crystal	system	method	d_avg of the bonds involved in the stretching mode [Å]
(101)-oriented alpha-cristobalite SiO2 with 4.9 Q3 Si-OH surface sites per nm²	band of the antisymmetric C-H stretch of CH3 bonded to O (6 modes per cell) at the reacting site before the step O-Hf(OMe)3* + H2O → O-Hf(OH)(OMe)2* + MeOH (earlier: Hf(OMe)4 monomer binds at O-H and loses OMe as MeOH), cell area 1.6 nm²	DFT-PBEsol	1.106